Task: estimate the rev-vdW-DF2 result for the reaction HI* → H* + I* on Al/Ir-terminated IrAl(110) precovered with 4.9 I per nm² (1.02 nm² cell).
Answer: dTS(I-H), breaking bond 1.75 angstrom, absolute value of the transition-state imaginary frequency, frozen slab 444 1/cm, net Bader charge of the adsorbate at the transition state 0.08 e and zero-point energy correction to the forward activation energy -0.04 eV